HfIn2 (I41/amd, #141), (001) surface plane, 20.1 Å thick film; DFT-PBEsol; surface energy σ: 1.28 J/m²
ZrNi3Ge2Si2 (Pm, #6), neutral Va_Si (10-fold site), 32-atom supercell; MGGAC (remark: doubtful: a label or description may not fit the structure that was computed); N(E) within ~0.4 eV of EF: 0.456 states/eV per atom
Au4Ag7Sb (C2/m, #12), neutral Va_Ag (site 2 of 4), 36-atom supercell; DFT-r2SCAN; mean radial shift ⟨Δr⟩ of the defect's first neighbours (negative if inward): -0.046 Å; maximum host-atom displacement: 0.133 Å
β-indium monoselenide (P63/mmc, #194), Al_Se, substituted fraction x = 1/16; HSE06+D3(BJ); computed energy gap between occupied and unoccupied states: 0.000 eV
TiSnS2Se2 (P3m1), Sb substituting for Se (site 3 of 4), 1 in 16; optB86b-vdW (remark: doubtful: it includes the strain energy of another functional's geometry); ΔE_sub: 1.01 eV
BaSc2O4 (I41/amd, #141), Cl_O, substituted fraction x = 1/16; DFT-PBEsol (remark: doubtful: the moment doesn't fit the electron count, so bands are partly filled on this k-mesh); total spin moment per cell: 0.500 Bohr magnetons; largest local magnetic moment (spin contribution): 0.088 Bohr magnetons
CaZn3Al (I4mm, #107); AM05; N(E) within ~0.4 eV of EF: 0.415 states/eV per atom
Ta2NbRu3 (P4/mmm), (110) surface, 8.6 Å film; PET-MAD-S 1.6 (machine-learned potential); surface energy σ: 2.52 J/m²
MnIr3 (I4/mmm, #139), neutral Va_Mn, 32-atom supercell; DFT-PBEsol; N(E) within ~0.4 eV of EF: 0.909 states/eV per atom; spin polarization near EF: 1.87 %; total spin moment per cell: 2.813 Bohr magnetons; largest local magnetic moment (spin contribution): 2.519 Bohr magnetons
VW2TaS8 (P3m1, #156), neutral Va_W (site 2 of 2), 36-atom host supercell, chemical potentials taken from the elemental phases; HSE06+D3(BJ) (remark: doubtful: it includes the strain energy of another functional's geometry); formation energy: 6.27 eV
Mo3Se2S2Te2 (Cm, #8); vdW-DF2 (remark: doubtful); average electron effective mass: 1.03 m_e
PdCo2Ge2 (P4/mbm, #127); PET-OMat-S (machine-learned potential); Voigt–Reuss–Hill shear modulus: 63.24 GPa; Young's modulus (Voigt–Reuss–Hill average): 168.8 GPa; elastic stiffness coefficient c11: 267.1 GPa; elastic stiffness coefficient c12: 139.7 GPa; elastic stiffness coefficient c13: 108.7 GPa; elastic stiffness coefficient c33: 281.5 GPa
Al4Hf2ZrC6 (R3m, #160), Si_C (site 2 of 6), substituted fraction x = 1/24; DFT-PBEsol; N(E) within ~0.4 eV of EF: 0.132 states/eV per atom
YScCu2O2Se2 (P4mm, #99); DFT-PBEsol; mh* (harmonic average over directions): 0.512 m_e
LaSc2NO2 (P-3m1, #164), (11-20) surface plane, 9.7 Å thick film; DFT-PBEsol; N(E) within ~0.2 eV of EF: 0.373 states/eV per atom
Zn3Se2Te (Imm2, #44), As_Se, substituted fraction x = 1/10; DFT-HSE06 (remark: doubtful: it includes the strain energy of another functional's geometry); ΔE_sub: 2.39 eV
alpha-tungsten diphosphide, substitutional vanadium impurity at the tungsten site, substituted fraction x = 1/12; DFT-r2SCAN; N(E) within ~0.4 eV of EF: 0.322 states/eV per atom
GdPdCd (P31m, #157), Ag_Pd (next to 6 Cd and 3 Gd), substituted fraction x = 1/9; DFT-PBEsol; N(E) within ~0.4 eV of EF: 0.998 states/eV per atom; spin polarization near EF: -30.76 %; total spin moment per cell: 64.32 Bohr magnetons; largest local magnetic moment (spin contribution): 7.012 Bohr magnetons
Ba3V2O8 (barium orthovanadate) (R-3m, #166), Rb_Ba (6-fold site), substituted fraction x = 1/6; OFR2; total spin moment per cell: 1 Bohr magnetons; largest local magnetic moment (spin contribution): 0.247 Bohr magnetons
La2FeSnO6 (R-3, #148), Zr_La, substituted fraction x = 1/6; DFT-PBEsol (remark: not the ground state; doubtful: the cell isn't fully relaxed); ΔE_sub: 0.67 eV
1T-tin diselenide (P-3m1, #164), Co_Sn, substituted fraction x = 1/9; rVV10; computed energy gap between occupied and unoccupied states: 0.000 eV
Rh2Co3Ru (P-1, #2); PBEsol+DMFT; largest screened d-shell local moment in the paramagnetic phase: 0.767 Bohr magnetons; largest instantaneous d-shell magnetic moment: 1.650 Bohr magnetons; QP mass enhancement: 1.959
Y2PtTe (R-3m, #166); SevenNet-0 (machine-learned potential); formation energy from the elements: -1.33 eV per atom
BSe (R3m); HSE06+D3; computed lowest direct band-gap energy E_dir: 4.059 eV; mh* (harmonic average over directions): 0.655 m_e